DFT results

Compound, Case, Method, Remark, Result
Hf–O bond cleavage in Hf(OH)₃-OHf(OH)₃ (a cluster model of HfO₂) by F⁻ in aqueous solution, "3 further explicit waters, etchant at 1 mol/L, a path on which the metal first binds the new group", r2SCAN-D4/SMD//B3LYP-D4, "this method missed its lab check; the change with temperature is unreliable; the metal has fewer neighbors than in many solids, so may react far more easily than its film; the metal may hold too few waters; ωB97M-V's barriers on metals are below measured ones; forms with a further bridge, which can be much lower, were left out", log10 of the per-bond transition state theory rate in s⁻¹ at 80 °C in 1 M etchant 4.8
the aqueous cleavage of the Si-O bond of Si(OSiH3)2F-OSiH3 (a cluster model of SiO2) by F⁻, "3 further explicit waters, etchant at 1 mol/L, associative path", LC-ωPBE-D3(BJ)/SMD//B3LYP-D4, "this method missed its lab check; the change with temperature is unreliable; rough, as its top isn't a saddle", log10 of the per-bond transition state theory rate in s⁻¹ at 80 °C in 1 M etchant -1.2
"acid-promoted hydrolysis of the Hf–N linkage in Hf(OH)₃-NHHf(OH)₃, a molecular model of surface-oxidised hafnium nitride, by H₃O⁺ in the aqueous phase", "3 further explicit waters, etchant at 1 mol/L, hydrolysis", r2SCAN-D4/SMD//B3LYP-D4, "this method missed its lab check; the change with temperature is unreliable; the vibrations don't confirm a saddle; the metal has fewer neighbors than in many solids, so may react far more easily than its film; the metal may hold too few waters; ωB97M-V's barriers on metals are below measured ones; forms with a further bridge, which can be much lower, were left out", log10 of the per-bond transition state theory rate in s⁻¹ at 80 °C in 1 M etchant 5.3; log10 of the per-bond transition state theory rate in s⁻¹ at 160 °C in 1 M etchant 6.8
wet-chemical scission of the organosilicate low-k model compound Si(OSiH₃)(CH₃)₂–OSiH₃ at its Si–O bond by HF₂⁻ plus NH₄⁺ in aqueous medium, "3 further explicit waters, etchant at 1 mol/L, its parts already together, associative path", ωB97M-V/C-PCM//B3LYP-D4, this method missed its lab check; the change with temperature is unreliable, log10(k_Eyring/s⁻¹) per bond at 80 °C with 1 mol/L pre-associated etchant -1.6
Si-N bond breaking by H₃PO₄(aq) in SiCN modeled as a SiF₃-N(CH₃)SiH₃ cluster, "3 further explicit waters, etchant at 1 mol/L, associative path", LC-ωPBE-D3(BJ)/SMD//B3LYP-D4, "this method missed its lab check; the change with temperature is unreliable; rough, as its top isn't a saddle; ωB97M-V's Si-N barriers are far below those from measured etch rates", log10 of the per-bond transition state theory rate in s⁻¹ at 80 °C in 1 M etchant 5.5; log10 of the per-bond transition state theory rate in s⁻¹ at 160 °C in 1 M etchant 5.0
the aqueous cleavage of the Si-O bond of Si(OH)2F-OSi(OH)3 (a cluster model of SiO2) by water (helped by HF), "3 further explicit waters, etchant at 1 mol/L, associative path", r2SCAN-D4/SMD//B3LYP-D4, this method missed its lab check; the change with temperature is unreliable, log10 of the per-bond transition state theory rate in s⁻¹ at 80 °C in 1 M etchant 3.7
the aqueous cleavage of the Si-N bond of SiCl(OH)2-NHSiH3 (a cluster model of nitride with leftover Cl) by F⁻, "3 further explicit waters, etchant at 1 mol/L, associative path", LC-ωPBE-D3(BJ)/SMD//B3LYP-D4, this method missed its lab check; ωB97M-V's Si-N barriers are far below those from measured etch rates, log10 of the per-bond transition state theory rate in s⁻¹ at 25 °C in 1 M etchant -0.3
aqueous-phase attack of the HF₂⁻ ion that cleaves the Si–N bond of SiF₃-N(SiH₃)₂ (a cluster representing silicon nitride), "4 further explicit waters, etchant at 1 mol/L, associative path", r2SCAN-D4/SMD//B3LYP-D4, this method missed its lab check; the change with temperature is unreliable; ωB97M-V's Si-N barriers are far below those from measured etch rates, log10 of the per-bond transition state theory rate in s⁻¹ at 80 °C in 1 M etchant 7.7
the aqueous oxidation of the Si-Si bond of Si(OH)3-SiH2PH2 (a cluster model of phosphorus-doped silicon) by H2O2, "3 further explicit waters, etchant at 1 mol/L, multistep oxidation", r2SCAN-D4/SMD//B3LYP-D4, this method missed its lab check; the change with temperature is unreliable, log10 of the per-bond transition state theory rate in s⁻¹ at 80 °C in 1 M etchant 1.9
aqueous Si–H oxidation of SiH(OH)₂-H with H₂O₂ as the oxidant, "3 further explicit waters, etchant at 1 mol/L, one-step oxidation", ωB97M-V/C-PCM//B3LYP-D4, this method missed its lab check; the change with temperature is unreliable, log10 of the per-bond transition state theory rate in s⁻¹ at 80 °C in 1 M etchant -7.3
the aqueous cleavage of the Si-N bond of SiF3-NHSiH3 (a cluster model of silicon nitride) by water, "6 further explicit waters, in pure water, associative path", PBE0-D3(BJ)/SMD//B3LYP-D4, "this method missed its lab check; the change with temperature is unreliable; rough, as its top isn't a saddle; ωB97M-V's Si-N barriers are far below those from measured etch rates", log10 of the per-bond transition state theory rate in s⁻¹ at 80 °C in pure H2O 7.9; log10 of the per-bond transition state theory rate in s⁻¹ at 160 °C in pure H2O 7.5
HF₂⁻-mediated Al–N bond breaking with NH₄⁺ participation in the AlN model compound Al(OH)₂(H₂O)-NHAl(OH)₂(H₂O) in water, "3 further explicit waters, etchant at 1 mol/L, its parts already together, a path on which the metal first binds the new group", LC-ωPBE-D3(BJ)/SMD//B3LYP-D4, "this method missed its lab check; the change with temperature is unreliable; the metal has fewer neighbors than in many solids, so may react far more easily than its film; the metal may hold too few waters; ωB97M-V's barriers on metals are below measured ones; forms with a further bridge, which can be much lower, were left out", log10(k_Eyring/s⁻¹) per bond at 80 °C with 1 mol/L pre-associated etchant 5.4
HF₂⁻-mediated Si–Ge bond breaking with NH₄⁺ participation in the SiGe model compound SiH₂(OH)-GeH₃ in water, "3 further explicit waters, etchant at 1 mol/L, its parts already together, associative path", r2SCAN-D4/SMD//B3LYP-D4, this method missed its lab check; the change with temperature is unreliable; ωB97M-V's barriers for Ge and SiGe are far above those from measured etch rates, log10(k_Eyring/s⁻¹) per bond at 80 °C with 1 mol/L pre-associated etchant 3.8
neutral Ge–Si bond hydrolysis in GeH₂(SiH₃)–SiH₃ (SiGe cluster model) in water, "no further explicit waters, etchant at 1 mol/L, direct path with no adduct", PBE0-D3(BJ)/SMD//B3LYP-D4, this method missed its lab check; the change with temperature is unreliable; ωB97M-V's barriers for Ge and SiGe are far above those from measured etch rates, log10 of the per-bond transition state theory rate in s⁻¹ at 80 °C in pure H2O -18.9; log10 of the per-bond transition state theory rate in s⁻¹ at 160 °C in pure H2O -13.7
aqueous cleavage of the Si-O bond of SiH(SiH3)2-OH (a cluster model of silicon) by F⁻, "3 further explicit waters, etchant at 1 mol/L, associative path", LC-ωPBE-D3(BJ)/SMD//B3LYP-D4, "this method missed its lab check; the change with temperature is unreliable; rough, as its top isn't a saddle", log10 of the per-bond transition state theory rate in s⁻¹ at 80 °C in 1 M etchant -2.7
aqueous oxidation of the Si-Sb bond of SiF3-SbH2 (a cluster model of antimony-doped silicon) by H2O2, "3 further explicit waters, etchant at 1 mol/L, multistep oxidation", ωB97M-V/C-PCM//B3LYP-D4, this method missed its lab check; the change with temperature is unreliable, log10 of the per-bond transition state theory rate in s⁻¹ at 80 °C in 1 M etchant 2.3